First-principles data

Compound, Space group, Theory, Remark, E_form [eV atom⁻¹]
Ba-Ca-Pb compound BaCaPb, "P4/nmm, No. 129", rev-vdW-DF2, -, -0.6
Pt₃S₂Se₂Te₂, "Cm, No. 8", SG4, doubtful: it includes the strain energy of another functional's geometry, -0.4
IrPtCo6Ni2, Pm, HSE06, -, -0.2
AlIn3O6, Imm2, GGA-PBEsol, -, -1.8
In₅P₃As₂, "R3̄m, No. 166", SevenNet-0 (machine-learned potential), -, -0.1
Mg-Pd-Ag compound Mg₇Pd₂Ag, "P3m1, No. 156", GGA-PBEsol, -, -0.3
Pt-Au compound Pt₄Au₃, "R3̄m, No. 166", LAK, doubtful: it includes the strain energy of another functional's geometry, 0.1
cesium magnesium silicide (Cs₂MgSi), "Cmcm, No. 63", BEEF-vdW, -, 0.1